Simulation summary

compound	space group	case	theory	remark	result
amorphous In-Ga-Zn-O (In:Ga:Zn = 1:1:2)	-	In atom (neighbours O at 2.10, 2.11, 2.12, 2.39 and 2.48 Å; nearest metal Ga at 2.92 Å; 2.01 Å from the defect) at an O vacancy with one H 4.0 Å away (charge 0; as H on metal; the missing O was bonded to 2 In and 2 Zn; the metals nearest to the vacant site are Ga at 1.8 Å, In at 2.0 Å, Zn at 2.1 Å, Zn at 2.8 Å and Zn at 3.3 Å)	HSE06 on r2SCAN geometries	not checked against measurements; a learned potential made the glass; this method's Ga and In couplings were 30 to 70% too small in two measured radicals; the isotropic part lacks core polarization; this form is never the stable one in HSE06	a_iso(¹¹⁵In) 739 MHz; A_min(¹¹⁵In) (hyperfine principal value of smallest magnitude) 705 MHz; ¹¹⁵In hyperfine interaction along the principal axis of second-strongest coupling 709 MHz; ¹¹⁵In A-tensor principal value (largest by absolute value) 804 MHz
(0001)-oriented α-Al₂O₃ with a hydroxylated surface (15.3 bridging OH sites/nm²)	-	band of the symmetric N-C stretch of CH3 bonded to N (mixed with the bend of OH bonded to two Al; rock of CH3 bonded to N; one mode per cell) at the reacting site before the step O-H* + O-SiMe2(NMe2)* → (O)2SiMe2* + HNMe2 (earlier: SiMe2(NMe2)2 binds at O-H and loses NMe2 as HNMe2), 1.4 nm² cell	PBEsol	not checked against measurements; rough, from few k-points	per-cell infrared absorption intensity summed over x and y in the surface plane 38 km/mol
diffusion of the pair of substitutional P and a vacancy on Al sites along the Σ5 (310)[001] symmetric tilt grain boundary in L12 Al3Sc	-	-	r²SCAN	not checked against measurements	segregation energy relative to the same defect in bulk Al₃Sc (negative = favourable) -2.10 eV
hexagonal La₂O₃	-	manganese on the lanthanum site (Mn_La), charge -1, spin 5/2, about C3v symmetry, nucleus: O with 5 La at 2.43 to 2.81 Å, 3.4 Å from the atom with the most spin, mean of 3 alike	HSE06	-	¹⁷O isotropic hyperfine coupling constant -0.84 MHz; ¹⁷O anisotropic hfi parameter (A∥ − a)/2 -0.48 MHz; ¹⁷O C_Q 1.19 MHz; EFG asymmetry (V_xx − V_yy)/V_zz 0.22; integrated spin magnetization in the atom's Voronoi volume 0.010 electrons; spin-up minus spin-down s occupation in the atom's PAW sphere 0.001 electrons
rock-salt MgO with 1 Ti for Mg and 1 Mg vacancy in 16 formula units	-	lowest arrangement found, stress-free, space group I4/mmm	HSE06 on r2SCAN+rVV10 geometries	not checked against measurements	theoretical E_g 5.0 eV
GaN	-	phosphorus on the nitrogen site adjacent to a gallium vacancy defect (P_N–Vac_Ga), net spin 0 μB at charge -1 and 1 μB at charge -2	HISS	the same atoms are lower as another defect; a lower electronic state was found; such barriers missed their lab check, and real ones can be far lower	classical electron-capture energy barrier from the crossing of the configuration-coordinate curves, initial charge -1 0.00 eV; nonradiative electron capture barrier in the Marcus approximation, charge state -1 before capture 0.01 eV
the gas-phase dissociative electron attachment e⁻ + WF5(NH2) → WF5⁻ + NH2	-	-	CCSD(T)//ωB97X-D3(BJ)	not checked against measurements	thermochemical reaction threshold ΔE(0 K) 0.98 eV
rhombohedral Bi2Te3	R-3m	Cd on Bi's site, with the pure elements as reservoirs	rev-vdW-DF2 with HSE06 band edges	not checked against measurements	energy of defect formation with the Fermi level at the gap centre 0.11 eV; most stable charge state with the Fermi level at midgap -1 e